hexagonal Ni6Mn3SrP5 (P6_3/mmc, No. 194) by PBE → a 6.823 Å, unit-cell parameter c 9.773 Å
rhombohedral Ti2CdGeO6 (R3, No. 146) by SevenNet-l3i5 (machine-learned potential) → V/N 13 Å3/atom
orthorhombic Ca2Cs2Cl5Br (Cmmm, No. 65) by PET-MAD-S 1.6+D3(BJ) (machine-learned potential) → V/N 32 Å3/atom
GaNaI4, two-dimensional crystal, cell parameters taken from NaAlI4 by r2SCAN → calculated VBM–CBM gap 1.2 eV
trigonal Mo3W2HfN6 (P-3m1, No. 164), 8 GPa by r2SCAN → calculated VBM–CBM gap 0.0 eV
monoclinic Cr3Se4, +1% [010] uniaxial strain by MS2 → V/N 20 Å3/atom
rhombohedral Sc3GaO6 (R3, No. 146), (0001) biaxial strain, ε = -2% by r2SCAN → V/N 11 Å3/atom
CoSi (P63/mmc) by r2SCAN (remark: doubtful: it includes the strain energy of another functional's geometry) → total energy with respect to the P213 structure 261.9 meV atom⁻¹
hexagonal MoWSe4 (P-6m2, No. 187), (0001) biaxial strain, ε = -1% by PBE+D3(BJ) → (0001) out-of-plane strain 0.414 %
orthorhombic NbTaO5 (Pmn2_1, No. 31), (001) biaxial strain, ε = -3% by LDA → a 3.697 Å, cell parameter along the b axis 3.752 Å, unit-cell parameter c 13.24 Å, D_calc 6.402 g/cm3, avg. NN distance r_NN 1.889 Å, minimum first-shell distance around Nb 1.840 Å
Sn2OF5 (C2/m) by SevenNet-l3i5 (machine-learned potential) → E_form -2.3 eV per atom
h-boron nitride (P6_3/mmc, No. 194), (0001) biaxial strain, ε = +3% by HSE06@PBE → calculated VBM–CBM gap 4.6 eV; vs experimental value: unstrained BN (hexagonal, P63/mmc): band gap = 6.4 eV (approximate)
monoclinic Al3CoIr2 (C2/m, No. 12), +1.2% [010] uniaxial strain by PBEsol → longest Al bond length in the first coordination shell 3.093 Å, mean lateral strain ε_lat -0.329 %
rhombohedral Mg2GeSiO6 (R3, No. 146) by SevenNet-0+D3(BJ) (machine-learned potential) (remark: without LO-TO splitting) → ω_max(Γ) 743 cm^-1
orthorhombic Ti2PbBaO6 (Pmm2, No. 25) by MACE-MPA-0+D3(BJ) (machine-learned potential) (remark: doubtful: it relaxed to a cell whose proportions differ from the given one's by over 8%) → V/N 13 Å3/atom
monoclinic SiGe (Cm, No. 8), (001) biaxial strain, ε = -0.8% by PBE → a 20.65 Å, cell parameter along the b axis 3.940 Å, unit-cell parameter c 6.813 Å, D_calc 3.835 g/cm3, avg. NN distance r_NN 2.400 Å, minimum first-shell distance around Si 2.371 Å